DFT results

With r2SCAN on HSE06 geometries, we obtain for Ca on Si's site in 4H-SiC [P63mc] (4H polytype, charge +1, spin 3/2, on the quasi-cubic site of Si, about Cs symmetry, nucleus: C with 4 Si at 1.86 to 1.90 Å, 5.54 Å from the atom with the most spin, mean of 2 alike) (remark: a state with opposed spins is lower; the ground state is unsure; in a test radical the isotropic part was over 25% off the all-electron value) a carbon-13 contact hyperfine coupling of 4.60 MHz and an anisotropic ¹³C HFC A<sub>aniso</sub> (A∥ = A<sub>iso</sub> + 2A_aniso) of 2.51 MHz.

Calculations on the S<sub>C</sub>–Si<sub>C</sub> center in diamond (C) (charge -1, spin 1/2, about Cs symmetry, nucleus: C with 4 C at 1.53 to 1.59 Å, 4.55 Å from the atom with the most spin) with PBEsol on HSE06 geometries yield a carbon-13 contact hyperfine coupling of 59.4 MHz, an anisotropic ¹³C HFC A<sub>aniso</sub> (A∥ = A<sub>iso</sub> + 2A_aniso) of -0.23 MHz and an integrated spin magnetization in the atom's Voronoi volume of 0.017 electrons.